First-principles data

amorphous Ga-Zn mixed oxide with a molar Ga-to-Zn ratio of 1:5, Zn atom (bonded to 4 O; 3.42 Å from the defect) at an O vacancy (charge +2; the missing O was bonded to 4 Zn; nearest metals Zn at 2.1 Å, Zn at 2.6 Å, Zn at 2.7 Å, Zn at 2.8 Å and Zn at 3.4 Å) by r2SCAN (remark: not checked against measurements; a learned potential made the glass; without the cell's charged background, about 0.2 eV higher per unit of positive charge; with the core hole its sign may differ) => Zn 1s binding energy shift in the initial-state approximation, relative to the Zn mean in the pristine film -0.25 eV, initial-state contribution to the Zn 1s binding energy shift, referenced to the same atom with no defect present -0.17 eV